CmCu₂P₂ (space group P3̄m1) / DFT (r2SCAN) / L*: 69 / colour parameter a*: 0.00 / CIELAB yellow-blue coordinate b*: 0.00 / chroma C*: 0.00
Mg₄IrAg₂ (space group R3̄m) / DFT (r2SCAN) / DOS(E_F) (with SOC): 0.44 per eV per atom
Th₄OsRhTe₂ (space group P2/m) / r2SCAN+rVV10 / electric field gradient V_zz at Rh: -6.91 ×10²¹ V/m² / asymmetry parameter of the electric field gradient at Rh: 0.03
TiTaW₁₄ (space group Cmmm) / DFT (r2SCAN) / maximum ρλ over the transport axes: 12.5 ×10⁻¹⁶ Ω m²
NbO₂Cl (space group Pnma) / r2SCAN+rVV10 / in-plane electron mass: 0.61 m0 / density-of-states mass of conduction electrons: 1.5 m0 / effective conduction band density of states (300 K): 4.8e+19 per cm³ / energy separation to the next conduction band: 0.00 eV / hole eff. mass: 3.0 m0 / in-plane hole effective mass: 3.3 m0
Pd7InGa2 (space group I4/mmm) / DFT (r2SCAN) / average QTAIM charge of Pd: -0.31 e / average QTAIM charge of In: 0.84 e / average QTAIM charge of Ga: 0.65 e
Cs₃Tl₂Cl₉ (space group R3̄c) / r2SCAN+rVV10 / ab-plane effective electron mass: 0.49 m0 / electron mass parallel to the c-axis: 1.7 m0
Sc₃Zn₂Ga (space group P4/mmm) / DFT (r2SCAN) / R(450 nm): 48 % / R(550 nm): 54 % / R(633 nm): 56 % / R(650 nm): 56 %